crystal & symmetry & method & remark & result \\
\hline
Li2O & Pnma & HSE06 & - & κ$_{ph}$(300 K) along a from HSE06 Boltzmann transport calculations 4.11 W/m-K; bb component of the lattice thermal conductivity tensor at 300 K (BTE with HSE06 force constants) 3.91 W/m-K; lattice part of the thermal conductivity parallel to c at 300 K (Boltzmann transport theory, HSE06 hybrid DFT) 3.50 W/m-K; Λ$_{50}$ at 300 K (phonon BTE, HSE06) 3.6 nm; orientation-averaged phonon thermal conductivity at 300 K excluding phonon-isotope scattering (BTE with the HSE06 hybrid functional) 3.87 W/m-K; relative weight of the four-phonon channel in the scattering of phonons that carry heat, from HSE06-based Boltzmann transport at 300 K 18.0 % \\
ScGa$_2$RhO$_6$ & P2$_1$/m, monoclinic & HSE06 & - & κ$_{ph}$(300 K) along a from HSE06 Boltzmann transport calculations 14.96 W/m-K; bb component of the lattice thermal conductivity tensor at 300 K (BTE with HSE06 force constants) 44.35 W/m-K; lattice part of the thermal conductivity parallel to c at 300 K (Boltzmann transport theory, HSE06 hybrid DFT) 20.65 W/m-K; Λ$_{50}$ at 300 K (phonon BTE, HSE06) 94.4 nm; orientation-averaged phonon thermal conductivity at 300 K excluding phonon-isotope scattering (BTE with the HSE06 hybrid functional) 27.22 W/m-K; relative weight of the four-phonon channel in the scattering of phonons that carry heat, from HSE06-based Boltzmann transport at 300 K 3.7 % \\
Cu$_2$ZnSnSeS$_3$ & P1, triclinic & HSE06 & - & κ$_{ph}$(300 K) along a from HSE06 Boltzmann transport calculations 7.09 W/m-K; bb component of the lattice thermal conductivity tensor at 300 K (BTE with HSE06 force constants) 6.58 W/m-K; lattice part of the thermal conductivity parallel to c at 300 K (Boltzmann transport theory, HSE06 hybrid DFT) 7.46 W/m-K; Λ$_{50}$ at 300 K (phonon BTE, HSE06) 229.0 nm; orientation-averaged phonon thermal conductivity at 300 K excluding phonon-isotope scattering (BTE with the HSE06 hybrid functional) 7.16 W/m-K; relative weight of the four-phonon channel in the scattering of phonons that carry heat, from HSE06-based Boltzmann transport at 300 K 15.3 % \\
GeV$_2$O$_6$ & P-1, triclinic & HSE06 & without scattering by spins & κ$_{ph}$(300 K) along a from HSE06 Boltzmann transport calculations 18.82 W/m-K; bb component of the lattice thermal conductivity tensor at 300 K (BTE with HSE06 force constants) 9.02 W/m-K; lattice part of the thermal conductivity parallel to c at 300 K (Boltzmann transport theory, HSE06 hybrid DFT) 10.63 W/m-K; orientation-averaged phonon thermal conductivity at 300 K excluding phonon-isotope scattering (BTE with the HSE06 hybrid functional) 12.84 W/m-K; largest eigenvalue of the κ$_l$ tensor at 300 K (HSE06 + BTE) 19.21 W/m-K \\
CaFeSn(PO$_4$)$_3$ & R3c, rhombohedral & HSE06 & without scattering by spins & κ$_{ph}$(300 K) along a from HSE06 Boltzmann transport calculations 2.57 W/m-K; bb component of the lattice thermal conductivity tensor at 300 K (BTE with HSE06 force constants) 2.57 W/m-K; lattice part of the thermal conductivity parallel to c at 300 K (Boltzmann transport theory, HSE06 hybrid DFT) 2.17 W/m-K; orientation-averaged phonon thermal conductivity at 300 K excluding phonon-isotope scattering (BTE with the HSE06 hybrid functional) 2.44 W/m-K; largest eigenvalue of the κ$_l$ tensor at 300 K (HSE06 + BTE) 2.57 W/m-K \\
PdCrF6 & P-1 & HSE06 & without scattering by spins & κ$_{ph}$(300 K) along a from HSE06 Boltzmann transport calculations 9.17 W/m-K; bb component of the lattice thermal conductivity tensor at 300 K (BTE with HSE06 force constants) 7.47 W/m-K; lattice part of the thermal conductivity parallel to c at 300 K (Boltzmann transport theory, HSE06 hybrid DFT) 11.09 W/m-K; orientation-averaged phonon thermal conductivity at 300 K excluding phonon-isotope scattering (BTE with the HSE06 hybrid functional) 9.41 W/m-K; largest eigenvalue of the κ$_l$ tensor at 300 K (HSE06 + BTE) 11.86 W/m-K \\
K5CuO4 & P-1 & HSE06 & - & κ$_{ph}$(300 K) along a from HSE06 Boltzmann transport calculations 1.03 W/m-K; bb component of the lattice thermal conductivity tensor at 300 K (BTE with HSE06 force constants) 1.30 W/m-K; lattice part of the thermal conductivity parallel to c at 300 K (Boltzmann transport theory, HSE06 hybrid DFT) 1.12 W/m-K; Λ$_{50}$ at 300 K (phonon BTE, HSE06) 12.3 nm; orientation-averaged phonon thermal conductivity at 300 K excluding phonon-isotope scattering (BTE with the HSE06 hybrid functional) 1.10 W/m-K; relative weight of the four-phonon channel in the scattering of phonons that carry heat, from HSE06-based Boltzmann transport at 300 K 13.8 % \\
CuSnF$_6$ & P-1, triclinic & HSE06 & without scattering by spins & κ$_{ph}$(300 K) along a from HSE06 Boltzmann transport calculations 3.02 W/m-K; bb component of the lattice thermal conductivity tensor at 300 K (BTE with HSE06 force constants) 2.23 W/m-K; lattice part of the thermal conductivity parallel to c at 300 K (Boltzmann transport theory, HSE06 hybrid DFT) 3.67 W/m-K; orientation-averaged phonon thermal conductivity at 300 K excluding phonon-isotope scattering (BTE with the HSE06 hybrid functional) 2.83 W/m-K; largest eigenvalue of the κ$_l$ tensor at 300 K (HSE06 + BTE) 3.69 W/m-K \\
CsCuPTe$_2$Se & P2$_1$/c, monoclinic & HSE06 & - & κ$_{ph}$(300 K) along a from HSE06 Boltzmann transport calculations 0.47 W/m-K; bb component of the lattice thermal conductivity tensor at 300 K (BTE with HSE06 force constants) 0.39 W/m-K; lattice part of the thermal conductivity parallel to c at 300 K (Boltzmann transport theory, HSE06 hybrid DFT) 0.77 W/m-K; Λ$_{50}$ at 300 K (phonon BTE, HSE06) 15.9 nm; orientation-averaged phonon thermal conductivity at 300 K excluding phonon-isotope scattering (BTE with the HSE06 hybrid functional) 0.46 W/m-K; relative weight of the four-phonon channel in the scattering of phonons that carry heat, from HSE06-based Boltzmann transport at 300 K 14.0 % \\
Gd$_2$HfO$_5$ & Cmcm, orthorhombic & HSE06 & without scattering by spins & κ$_{ph}$(300 K) along a from HSE06 Boltzmann transport calculations 10.18 W/m-K; bb component of the lattice thermal conductivity tensor at 300 K (BTE with HSE06 force constants) 7.15 W/m-K; lattice part of the thermal conductivity parallel to c at 300 K (Boltzmann transport theory, HSE06 hybrid DFT) 11.83 W/m-K; orientation-averaged phonon thermal conductivity at 300 K excluding phonon-isotope scattering (BTE with the HSE06 hybrid functional) 9.76 W/m-K; largest eigenvalue of the κ$_l$ tensor at 300 K (HSE06 + BTE) 11.83 W/m-K \\
TbCuS$_2$ & P2$_1$/c, monoclinic & HSE06 & - & κ$_{ph}$(300 K) along a from HSE06 Boltzmann transport calculations 1.70 W/m-K; bb component of the lattice thermal conductivity tensor at 300 K (BTE with HSE06 force constants) 2.15 W/m-K; lattice part of the thermal conductivity parallel to c at 300 K (Boltzmann transport theory, HSE06 hybrid DFT) 1.95 W/m-K; Λ$_{50}$ at 300 K (phonon BTE, HSE06) 35.9 nm; orientation-averaged phonon thermal conductivity at 300 K excluding phonon-isotope scattering (BTE with the HSE06 hybrid functional) 1.94 W/m-K; relative weight of the four-phonon channel in the scattering of phonons that carry heat, from HSE06-based Boltzmann transport at 300 K 16.0 % \\
Li$_3$TaO$_4$ & P2/c, monoclinic & HSE06 & - & κ$_{ph}$(300 K) along a from HSE06 Boltzmann transport calculations 2.04 W/m-K; bb component of the lattice thermal conductivity tensor at 300 K (BTE with HSE06 force constants) 2.35 W/m-K; lattice part of the thermal conductivity parallel to c at 300 K (Boltzmann transport theory, HSE06 hybrid DFT) 3.02 W/m-K; Λ$_{50}$ at 300 K (phonon BTE, HSE06) 25.1 nm; orientation-averaged phonon thermal conductivity at 300 K excluding phonon-isotope scattering (BTE with the HSE06 hybrid functional) 2.50 W/m-K; HSE06 four-phonon scattering fraction for heat-carrying modes at 300 K 10 % \\
SrV$_2$O$_5$ & Pmmn, orthorhombic & HSE06 & without scattering by spins & κ$_{ph}$(300 K) along a from HSE06 Boltzmann transport calculations 8.66 W/m-K; bb component of the lattice thermal conductivity tensor at 300 K (BTE with HSE06 force constants) 6.46 W/m-K; lattice part of the thermal conductivity parallel to c at 300 K (Boltzmann transport theory, HSE06 hybrid DFT) 4.09 W/m-K; orientation-averaged phonon thermal conductivity at 300 K excluding phonon-isotope scattering (BTE with the HSE06 hybrid functional) 6.43 W/m-K; largest eigenvalue of the κ$_l$ tensor at 300 K (HSE06 + BTE) 8.66 W/m-K \\
TlCuCd$_2$Sb$_2$Se$_2$S$_4$ & I-4, tetragonal & HSE06 & - & κ$_{ph}$(300 K) along a from HSE06 Boltzmann transport calculations 0.26 W/m-K; bb component of the lattice thermal conductivity tensor at 300 K (BTE with HSE06 force constants) 0.26 W/m-K; lattice part of the thermal conductivity parallel to c at 300 K (Boltzmann transport theory, HSE06 hybrid DFT) 0.31 W/m-K; Λ$_{50}$ at 300 K (phonon BTE, HSE06) 1.8 nm; orientation-averaged phonon thermal conductivity at 300 K excluding phonon-isotope scattering (BTE with the HSE06 hybrid functional) 0.27 W/m-K; relative weight of the four-phonon channel in the scattering of phonons that carry heat, from HSE06-based Boltzmann transport at 300 K 21.9 % \\
Rh$_2$O$_3$ & Pbcn, orthorhombic & HSE06 & - & κ$_{ph}$(300 K) along a from HSE06 Boltzmann transport calculations 47.17 W/m-K; bb component of the lattice thermal conductivity tensor at 300 K (BTE with HSE06 force constants) 58.95 W/m-K; lattice part of the thermal conductivity parallel to c at 300 K (Boltzmann transport theory, HSE06 hybrid DFT) 58.02 W/m-K; Λ$_{50}$ at 300 K (phonon BTE, HSE06) 137.3 nm; orientation-averaged phonon thermal conductivity at 300 K excluding phonon-isotope scattering (BTE with the HSE06 hybrid functional) 54.95 W/m-K; relative weight of the four-phonon channel in the scattering of phonons that carry heat, from HSE06-based Boltzmann transport at 300 K 1.3 % \\
LaWB$_4$ & Pbam, orthorhombic & HSE06 & k-mesh untested & κ$_{ph}$(300 K) along a from HSE06 Boltzmann transport calculations 26.09 W/m-K; bb component of the lattice thermal conductivity tensor at 300 K (BTE with HSE06 force constants) 19.11 W/m-K; lattice part of the thermal conductivity parallel to c at 300 K (Boltzmann transport theory, HSE06 hybrid DFT) 53.27 W/m-K; orientation-averaged phonon thermal conductivity at 300 K excluding phonon-isotope scattering (BTE with the HSE06 hybrid functional) 34.01 W/m-K; largest eigenvalue of the κ$_l$ tensor at 300 K (HSE06 + BTE) 53.27 W/m-K \\